| Formula | Case | Functional | Remark | Result |
|---|---|---|---|---|
| amorphous InGaZnO_x (In/Ga/Zn molar ratio 3/2/1) | O atom (bonded to 3 In and 1 Zn; 2.68 Å from the defect) at an O vacancy (charge 0; the missing O was bonded to 2 In and 1 Ga; nearest metals In at 1.7 Å, In at 1.9 Å, Ga at 2.6 Å, Ga at 3.1 Å and Ga at 3.4 Å) | HSE06 on r2SCAN geometries | such values missed their lab check; a learned potential made the glass | quadrupole coupling C_Q of ¹⁷O -2.26 MHz |
| amorphous InGaZnO_x (In/Ga/Zn molar ratio 1/3/6) | O atom (bonded to 4 Zn; 3.26 Å from the defect) at an O vacancy holding two H (charge +2; as one H on metal and a hydroxyl; the missing O was bonded to 4 Zn; nearest metals Zn at 1.8 Å, Zn at 2.1 Å, Zn at 2.7 Å, Zn at 2.9 Å and Ga at 3.5 Å) | LAK on r2SCAN geometries | such values missed their lab check; a learned potential made the glass | quadrupole coupling C_Q of ¹⁷O 1.66 MHz |
| amorphous In-Ga oxide (In:Ga = 2:1) | O atom (bonded to 2 In and 1 Ga; to 3 In and 1 Ga without the defect; 3.06 Å from the defect) at an O vacancy with one H 2.6 Å away (charge -1; as H on metal; the missing O was bonded to 2 In and 1 Ga; the metals nearest to the vacant site are In at 1.4 Å, In at 1.9 Å, Ga at 2.2 Å, In at 3.4 Å and In at 3.4 Å) | r²SCAN | such values missed their lab check; a learned potential made the glass; metals trap two of the electrons, and in HSE06 such forms are almost never as stable as charge +1; the sign means little, as η is near 1 | quadrupole coupling C_Q of ¹⁷O 4.74 MHz; field-gradient asymmetry η 0.98 |
| amorphous Ga-Zn-O with Ga:Zn = 5:1 | O atom (bonded to 2 Ga and 1 Zn; 2.79 Å from the defect) at an O vacancy holding one H (charge +1; as H on metal; the missing O was bonded to 3 Ga; nearest metals Ga at 1.6 Å, Ga at 1.9 Å, Ga at 3.0 Å, Ga at 3.2 Å and Ga at 3.6 Å) | HSE06 on r2SCAN geometries | such values missed their lab check; a learned potential made the glass; includes a lasting rearrangement of the glass | quadrupole coupling C_Q of ¹⁷O -6.31 MHz |
| amorphous Ga-Zn-O with Ga:Zn = 1:5 | O atom (bonded to 4 Zn; 2.85 Å from the defect) at an O vacancy holding one H (charge +1; as H on metal; the missing O was bonded to 1 Ga and 3 Zn; nearest metals Zn at 1.9 Å, Ga at 2.0 Å, Zn at 2.0 Å, Zn at 2.4 Å and Zn at 3.1 Å) | HSE06 on r2SCAN geometries | such values missed their lab check; a learned potential made the glass; the sign means little, as η is near 1 | quadrupole coupling C_Q of ¹⁷O -3.29 MHz |
| amorphous InGaZnO_x (In/Ga/Zn molar ratio 2/1/1) | O atom (bonded to 4 In; 4.00 Å from the defect) at an O vacancy holding one H (charge +1; as H on metal; the missing O was bonded to 1 In, 2 Ga and 1 Zn; nearest metals Ga at 1.8 Å, Zn at 1.8 Å, In at 2.2 Å, Ga at 2.9 Å and In at 3.7 Å) | r²SCAN | such values missed their lab check; a learned potential made the glass | quadrupole coupling C_Q of ¹⁷O -2.12 MHz; field-gradient asymmetry η 0.38 |
| melt-quenched amorphous InGaZnO4 (quench rate 3 K/ps) | O atom (bonded to 3 Ga; 2.94 Å from the defect) at an O vacancy (charge +2; the missing O was bonded to 3 Ga; nearest metals Ga at 1.6 Å, Ga at 2.1 Å, Ga at 2.7 Å, Ga at 2.7 Å and In at 3.2 Å) | r²SCAN | such values missed their lab check; a learned potential made the glass; includes a lasting rearrangement of the glass | quadrupole coupling C_Q of ¹⁷O 5.11 MHz; field-gradient asymmetry η 0.85 |
| amorphous In-Zn-O with In:Zn = 2:1 | O atom (bonded to 3 In and 1 Zn; 3.72 Å from the defect) at an O vacancy (charge +2; the missing O was bonded to 3 In; nearest metals In at 2.1 Å, In at 2.5 Å, In at 2.8 Å, Zn at 3.0 Å and Zn at 3.3 Å) | HSE06 on r2SCAN geometries | such values missed their lab check; a learned potential made the glass; includes a lasting rearrangement of the glass | quadrupole coupling C_Q of ¹⁷O 3.70 MHz |
| amorphous InGaZnO_x (In/Ga/Zn molar ratio 3/1/2) | O atom (bonded to 3 In and 1 Zn; 3.24 Å from the defect) at interstitial H (charge +1; as a hydroxyl; nearest metals Zn at 2.4 Å, In at 2.5 Å, Zn at 2.7 Å, In at 2.8 Å and Ga at 2.8 Å) | r²SCAN | such values missed their lab check; a learned potential made the glass | quadrupole coupling C_Q of ¹⁷O -1.55 MHz; field-gradient asymmetry η 0.65 |
| amorphous InGaZnO_x (In/Ga/Zn molar ratio 1/4/1) | O atom (bonded to 2 In and 1 Ga at 1.91 to 2.16 Å), no defects, quench #3 | r2SCAN with semicore states | such values missed their lab check; a learned potential made the glass | quadrupole coupling C_Q of ¹⁷O 4.69 MHz |
| amorphous In-Ga-O with In:Ga = 1:2 | O atom (bonded to 1 In and 2 Ga; 2.63 Å from the defect) at interstitial H (charge -1; as H on metal; nearest metals Ga at 1.5 Å, In at 2.7 Å, Ga at 2.8 Å, Ga at 3.5 Å and Ga at 3.6 Å) | HSE06 on r2SCAN geometries | such values missed their lab check; a learned potential made the glass; usually not the lowest form at this charge; includes a lasting rearrangement of the glass | quadrupole coupling C_Q of ¹⁷O 4.93 MHz |
| amorphous In-Ga oxide (In:Ga = 1:5) | O atom (bonded to 1 In and 2 Ga at 1.83 to 2.20 Å), defect-free, quenched sample 7 | r2SCAN with semicore states | such values missed their lab check; a learned potential made the glass | quadrupole coupling C_Q of ¹⁷O 4.68 MHz |
| amorphous InGaZnO_x (In/Ga/Zn molar ratio 5/1/6) | O atom (bonded to 4 Zn; 2.86 Å from the defect) at interstitial H (charge -1; as H on metal; nearest metals Zn at 1.6 Å, In at 2.6 Å, Zn at 2.7 Å, Ga at 3.1 Å and Zn at 3.1 Å) | r²SCAN | such values missed their lab check; a learned potential made the glass; usually not the lowest form at this charge; includes a lasting rearrangement of the glass | quadrupole coupling C_Q of ¹⁷O 3.07 MHz; field-gradient asymmetry η 0.60 |
| amorphous Ga-Zn-O with Ga:Zn = 1:2 | O atom (bonded to 1 Ga and 2 Zn at 1.82 to 2.00 Å), no defects, quench #7 | LAK on r2SCAN geometries | such values missed their lab check; a learned potential made the glass | quadrupole coupling C_Q of ¹⁷O 2.20 MHz |
| amorphous In-Zn-O with In:Zn = 1:3 | O atom (bonded to 1 In and 3 Zn; 2.86 Å from the defect) at an O vacancy with one H 3.2 Å away (charge -1; as H on metal; the missing O was bonded to 4 Zn; the metals nearest to the vacant site are Zn at 1.5 Å, Zn at 1.6 Å, Zn at 2.0 Å, Zn at 2.7 Å and Zn at 3.2 Å) | LAK on r2SCAN geometries | such values missed their lab check; a learned potential made the glass; it may ionize in a larger cell; metals trap two of the electrons, and in HSE06 such forms are almost never as stable as charge +1 | quadrupole coupling C_Q of ¹⁷O 1.39 MHz |
| amorphous InGaZnO_x (In/Ga/Zn molar ratio 2/3/1) | O atom (bonded to 2 Ga; 2.88 Å from the defect) at an O vacancy holding one H (charge +1; as H on metal; the missing O was bonded to 2 In, 1 Ga and 1 Zn; nearest metals Ga at 2.1 Å, In at 2.2 Å, Zn at 2.3 Å, In at 2.9 Å and Ga at 3.5 Å) | HSE06 on r2SCAN geometries | such values missed their lab check; a learned potential made the glass | quadrupole coupling C_Q of ¹⁷O -5.13 MHz |